Simulation summary

[r²SCAN+rVV10] fluorinated wurtzite ZnO(0001), with 5.6 bridging F per nm², after adsorbing 7.4 HF per nm², 1.08 nm² cell (remark: a rebuilt layer, which a real surface needn't reach; from a provisional projection; the polar slab has an unscreened field): mean F-Zn ICOHP (added F bonded to 4 Zn, with at least one of those over 0.6 Å above it) = -0.89 eV, mean F-Zn bond order ICOBI (added F bonded to 4 Zn, with at least one of those over 0.6 Å above it) = 0.09